Simulation summary

| compound | symmetry | system | functional | remark | result |
|---|---|---|---|---|---|
| surface reaction Ta(NH2)F3(ads) → Ta(HF)(NH)F2(ads) on N-terminated ε-TaN(10-11) | - | - | RPBE//rev-vdW-DF2 | - | energy barrier for the surface reaction from the adsorbed initial state 1.80 eV |
| Si (silicon) | - | antimony–fluorine defect pair (Sb_Si–F_i), C3v-symmetric defect, net charge 0 | RPBE at r²SCAN's lattice | - | F-Si bond distance at the defect in the 64-site cell with one k-point 1.794 Å |
| Ba3Al2Sn2 | Immm | r2SCAN structure, axes a < b < c | HSE06 hybrid DFT | - | resistivity–mean free path product for transport along a, constant-λ approximation 32.1 ×10⁻¹⁶ Ω m²; ρ₀λ product along b (constant mean free path approximation) 44.9 ×10⁻¹⁶ Ω m²; (ρ₀λ)_c, constant mean free path 405 ×10⁻¹⁶ Ω m²; resistivity scaling figure of merit ρλ (constant-λ approximation, from orientation-averaged σ) 53.6 ×10⁻¹⁶ Ω m² |
| reaction Ru(C6H6)(chd)* → Ru(cyclo[CCHCHCHCHCH])(chd)* + H* on Ru(0001) precovered with 1.3 C6H6 per nm² | - | 1.59 nm² cell, chd: 1,3-cyclohexadiene | harmonic transition-state theory on r²SCAN+rVV10//rev-vdW-DF2 | the same calculation in rev-vdW-DF2 missed its lab check on clean surfaces' barriers; the barrier may be too high, as the path starts above the reactants' lowest state | log10 of the forward rate constant in s⁻¹ at 200 °C 7.0; log10 of the forward rate constant in s⁻¹ at 300 °C 8.0; log10 of the forward rate constant in s⁻¹ at 400 °C 8.8; log10(k_rev/s⁻¹) at 300 °C, per site at unit coverages -15.1 |
| unsupported (011) nanosheet comprising 8 cationic layers of orthorhombic Pca21-Hf0.5Zr0.5O2 | - | [001] polar axis, alternating Hf/Zr cation planes, OH⁻ adsorption on the positive face and H⁺ adsorption on the negative face, 3 of each per 75 Å² (1×2) cell | r²SCAN on r²SCAN+rVV10 geometries | not checked against measurements; it may have no barrier to the lower form; sensitive to the arrangement of H; only metastable | E_vac at the face with positive polarisation charge referenced to E_vac at the face with negative polarisation charge 0.07 eV |
| monoclinic HfO2 | P21/c | Si on Hf's site next to interstitial Cu, charge +3, C1 symmetry, local vibrational mode: the only one, mainly a stretch of O-Si | PBEsol at r²SCAN's lattice | its lab check passed, but had no case like this; may lie within the host's longitudinal optical band | harmonic vibrational frequency 830 cm-1 |
| polar orthorhombic (Pca21) HfO2 with Al on 12.5% of the cation sites, Ti on 6.25% of the cation sites and compensating vacancies on 3.12% of the O sites | - | stress-free, one quasi-random Hf26Al4Ti2O62 cell, lowest unconstrained path found for polarization reversal in 32 formula units | HSE06 on r²SCAN+rVV10 geometries | the polar phase is strongly distorted | theoretical electronic band gap (at the transition state) 4.84 eV |
| 4H-SiC | P63mc | Li on Si's site, 4H polytype, quasi-cubic (k) Si site, neutral, 3 unpaired electrons, 1e20 defects/cm³, averaged over directions | HSE06 (partly with r²SCAN force constants) + T-matrix and Boltzmann transport | the same calculation in r2SCAN missed its lab check; leaves out scattering by the defect's spin or reorientation; the change in the bonds probably reaches beyond the atoms calculated; from a small supercell, whose images affect the defect strongly | phonon heat conductivity at a temperature of 200 K 308 W m⁻¹ K⁻¹; phonon heat conductivity at a temperature of 400 K 144 W m⁻¹ K⁻¹; phonon heat conductivity at a temperature of 600 K 99.6 W m⁻¹ K⁻¹ |
| amorphous Al2O3 surface with an OH density of 7.2 nm⁻² | - | reaction Si2H6 → SiH2(SiH3)* + H*, surface cell area 1.11 nm² | ωB97M-V//r²SCAN+rVV10 | r2SCAN+rVV10 missed its lab check on barriers; a lower path may exist; one patch of a glass that a learned potential made; the saddle may be that of another motion; the slab has a lower form | apparent activation energy relative to the separated reactants 0.85 eV |
| amorphous In-Ga-Zn oxide (In:Ga:Zn = 2:1:1) | - | O atom (bonded to 1 In, 1 Ga and 1 Zn; 2.46 Å from the defect) at an O vacancy holding two H (charge +2; as one H on metal and a hydroxyl; the missing O was bonded to 3 In and 1 Zn; nearest metals Zn at 1.8 Å, In at 2.1 Å, In at 2.4 Å, In at 2.4 Å and Ga at 3.8 Å) | LAK on r²SCAN geometries | such values missed their lab check; a learned potential made the glass | ¹⁷O NMR quadrupolar coupling parameter C_Q 4.83 MHz |
| Hf0.5Zr0.5O2, tetragonal, S.G. P42/nmc | - | -2% biaxial strain relative to the polar phase's (111) plane, lowest-energy orientation for this phase, one Hf16Zr16O64 SQS cell | HSE06 on r²SCAN+rVV10 geometries | the same calculation in r2SCAN+rVV10 missed its lab check; the tetragonal cell is distorted, and is tetragonal only on average | relative energy (polar Pca2_1 film = 0) 7.1 meV per formula unit |
| 5-layer stack of BN in Ab Ba Ac Cb Bc stacking | - | bottom-up stacking notation, uppercase anions | optB86b-vdW | not checked against measurements | out-of-plane distance between the interfacial atomic planes of layers 1 and 2 from the bottom 3.271 Å; out-of-plane distance between the interfacial atomic planes of layers 2 and 3 from the bottom 3.247 Å; out-of-plane distance between the interfacial atomic planes of layers 3 and 4 from the bottom 3.251 Å; out-of-plane distance between the interfacial atomic planes of layers 4 and 5 from the bottom 3.275 Å |
| one Bi atom on free-standing monolayer InSe with one Se vacancy in the upper face | - | - | RPBE on r²SCAN+rVV10 geometries | the same calculation in r2SCAN+rVV10 missed its lab check; the path crosses beside the opening; may not be converged | saddle-point energy for passing through, measured from the free-atom limit 1.25 eV; energy of the penetration transition state referenced to the adatom on the pristine sheet 1.20 eV |
| amorphous SiO2 with one OH group to six Si (modelled as Si36O75H6) | - | one HF molecule, at one cell's bottleneck, in a ring of 11 Si and 11 O atoms, centred 1.67 Å from the nearest atom of the undisturbed glass, closest contact H to O 1.47 Å | r²SCAN+rVV10 | not checked against measurements; the glass is a bond-switching model | percolation barrier for permeation through the glass, measured from the free gas 0.12 eV; Ea for diffusion (highest transition state on the easiest route through the glass vs. the most stable site) 0.89 eV; zero-point energy (ZPE) correction to the energy barrier for permeation 0.08 eV |
| amorphous SiO2 with 4.1 OH per nm² | - | methoxo(methyl)bis(methylcyclopentadienyl)hafnium adsorbed on a full inhibitor layer of (dimethylamino)trimethylsilane (bound by SiMe3(NMe2) + H* → SiC3H9* + C2H7N; 2.8 per nm²), less one molecule per cell,, 1.45 nm² cell | transition-state theory on rev-vdW-DF2//r²SCAN+rVV10 | not checked against measurements; one patch of a glass that a learned potential made; the slab has a lower form; with estimated vibrations | Arrhenius desorption activation energy of the intact molecule at 250 °C 0.75 eV; common logarithm of k_des in s⁻¹ for the molecularly adsorbed species leaving intact at 150 °C 9.8; common logarithm of k_des in s⁻¹ for the molecularly adsorbed species leaving intact at 250 °C 11.6; common logarithm of k_des in s⁻¹ for the molecularly adsorbed species leaving intact at 350 °C 12.7 |
| gas-phase ion-pair formation e⁻ + InMe2(NiPr2) → InMe2⁻ + NiPr2⁺ (rearranged) + e⁻ | - | - | B2GP-PLYP-D3(BJ)//ωB97X-D3(BJ) | not checked against measurements | thermochemical threshold at 0 K 6.55 eV |
| polar orthorhombic HfO2 (space group 29) with cation-site Ba at 3.12% and compensating O vacancies on 1.56% of the O sublattice | - | (111) film, 0% biaxial strain, Hf31BaO63 SQS cell, homogeneous polarization switching via the tetragonal phase | HSE06 on r²SCAN+rVV10 geometries | the tetragonal structure is distorted | theoretical electronic band gap (at the transition state) 5.75 eV |
| the aqueous equilibrium C6H20N4²⁺ ⇌ C6H19N4⁺ + H⁺ | - | ligand, in any protonation state: triethylenetetramine | LC-ωPBE-D3(BJ)/SMD//B3LYP-D4 with no outer waters and a literature proton hydration energy | the same calculation in ωB97M-V/SMD missed its lab check; the method's mean absolute error on like measurements is 3.8 log units | pKa value at 25 °C 9.9 |
| a-Si3N4 with an areal density of 4.3 per nm² for NH2 and 4.3 per nm² for NH | - | Mo(CO)6 adsorbed on a full inhibitor layer of butanoic acid (bound by nPrCOOH + NH2* → C4H7O2* + NH3; 4.3 per nm²), less one molecule per cell,, surface cell area 1.16 nm² | optB88-vdW//r²SCAN+rVV10 | not checked against measurements; one patch of a glass that a learned potential made; the slab has a lower form | adsorption energy for molecular (undissociated) adsorption, negative if favourable -0.82 eV |
| zinc blende AlN with B on 16.7% of the cation sites | - | stress-free, one quasi-random Al40B8N48 cell | HSE06 on r²SCAN+rVV10 geometries | not checked against measurements | E_VBM − E_VBM(wurtzite), aligned at the anions -0.83 eV; CBM relative to wurtzite CBM (aligned at the anions) -1.37 eV |
| gaseous AgF2 | - | name: silver difluoride | binary-encounter-Bethe (BEB) theory on Hartree-Fock orbitals with an ωB97M-V threshold | not checked against measurements; Hartree-Fock's electronic state may differ from DFT's | total electron-impact ionization cross section at the peak 6.33 Å²; electron energy E_max at peak ionization cross section 114 eV |
| an intermediate of the gas-phase ligand exchange MoO2F2 + BH3 → MoH(O)2F + BH2F | - | singlet, with both the old and the new bonds | r²SCAN-D4//ωB97X-D3(BJ) | not checked against measurements | H(298 K) − ΣH(free reactants, 298 K) -64.9 kJ/mol |
| HF adsorbed on Si-terminated Mo5Si3(110) | - | - | rev-vdW-DF2 | - | d_F–H of the adsorbed species 0.95 Å |
| gas-phase reaction TiCp2(NMe2)2 → TiCp2H(NMe2) + MeN=CH2 | - | - | CCSD(T)//PBE0-D3(BJ) | not checked against measurements | one-step enthalpic barrier at 298 K 198.5 kJ/mol |
| B-Ta2O5 | C2/c | Mn on Ta's site | DD-RSH-CAM | less sure for a partly filled d or f shell; the carriers may be the host's own; a charge may not be stable; this method missed its lab check | (2+/1+) charge transition level above the VBM 1.35 eV; (2+/1+) charge transition level below the CBM 4.30 eV |
| ceria (CeO2) | - | indium on the cerium site (In_Ce) | HSE06 hybrid DFT | r2SCAN misplaces the host's 4f levels; the host's gap may be too narrow; not checked against measurements | (2+/1+) charge transition level above the VBM 1.02 eV; (2+/1+) charge transition level below the CBM 2.61 eV; (1+/1-) charge transition level above the VBM 1.49 eV; (1+/1-) charge transition level below the CBM 2.14 eV |
| Se_i (within the layer) in free-standing monolayer WSSe (Janus 2H) | - | - | rev-vdW-DF2 | the same atoms are lower as another defect; not checked against measurements | binding energy of the free neutral atom to the sheet (positive if bound) -3.74 eV |
| Mn_Co substitutional defect at the Σ11 (113) symmetric [1-10]-tilt grain boundary in fluorite CoSi2 | - | areal solute density 1/0.94 nm⁻² | DFT (PBEsol) | not checked against measurements; the solute relaxes over 1 Å off that site | E_seg,min (from a substitutional site in bulk CoSi2, negative if bound) -1.16 eV |
| reaction Mo(N(CH3)2)4* + H* → Mo(N(CH3)2)3* + HN(CH3)2* on Mo(110) precovered with 4.6 H per nm² | - | supercell area of 1.75 nm² | r²SCAN+rVV10//rev-vdW-DF2 | the same calculation in rev-vdW-DF2 missed its lab check on clean surfaces' barriers | transition-state energy relative to the separately adsorbed reactants 1.35 eV |
| dissociative attachment process e + PtBr3 → Br + PtBr2⁻ in the gas phase | - | - | ωB97M-V//ωB97X-D3(BJ) | not checked against measurements | thermochemical threshold at 0 K -2.23 eV |
| Ru(CH2CHCHCH2)(CO)2 + H2 → RuH2(CH2CHCHCH2)(CO)2 (gas phase, oxidative addition) | - | - | r²SCAN-D4//ωB97X-D3(BJ) | the same calculation in ωB97M-V missed its lab check on transition metals' reaction enthalpies; a species has a lower, rearranged form | enthalpy change of the reaction at 298 K -32.3 kJ/mol |
| the reaction CHCHCHCH* → CHCHCH* + CH* on Al-terminated θ-CuAl2(001) | - | - | rev-vdW-DF2 | this method missed its lab check | energy barrier for the surface reaction from the adsorbed initial state 1.09 eV |